First-principles data

Within r2SCAN+D4, the (11-20) surface of Al2NP in P3m1 (15.7 Å film) (remark: doubtful: it includes the strain energy of another functional's geometry) is found to have a surface energy σ of 0.31 J/m2.

The (112̄0) facet of ZrSiC₂ in No. 156 (8.2 Å film) was studied in DFT-PBEsol (remark: doubtful: the cells may differ in a second way, such as a distortion that only some of them made, so their differences needn't come from the stated change), where its theoretical Eg (direct) equals 0.535 eV.

The (010) surface of PtPdGe2 in Pmn21 (11.6 Å film) was studied in PET-OMat-S (machine-learned potential), where its surface energy σ equals 1.16 J/m2.

Within PET-MAD-S 1.6 (machine-learned potential), Ta2VC3 in Immm is found to have a B0 of 250 GPa.